Calculated properties

- LiAgIn$_{2}$Se$_{3}$S (space group P1, No. 1): LAK (remark: doubtful: it includes the strain energy of another functional's geometry) energy relative to the composition-weighted average of LiAgIn$_{2}$S$_{4}$ and LiAgIn$_{2}$Se$_{4}$ in their I$\bar{4}$ forms 2.853 meV per atom